Simulation summary

DFT (PBEsol) predicts that a single Pt adatom at an A step (with a square microfacet) of Pd(111) (remark: the same calculation in r2SCAN+rVV10 missed its lab check on metal adatoms; the adatom is metastable, as it's lower once it enters or rearranges the surface) has a ΔE_ads at the bottom of the step, from the free atom (negative for exothermic adsorption) of -5.715 eV.

DFT (PBEsol) predicts that a single Fe adatom at a B step (with a triangular microfacet) of Hf(0001) (remark: the same calculation in r2SCAN+rVV10 missed its lab check on metal adatoms; the adatom is metastable, as it's lower once it enters or rearranges the surface; functionals disagree on its spin) has a ΔE_ads at the bottom of the step, from the free atom (negative for exothermic adsorption) of -5.614 eV.

r²SCAN+rVV10 gives Al/Al(111), single adatom at a B-type step with alternating Al and W edge atoms (remark: this method missed its lab check on metal adatoms; the added element's arrangement is assumed) a ΔE_ads at the bottom of the step, from the free atom (negative for exothermic adsorption) of -4.030 eV.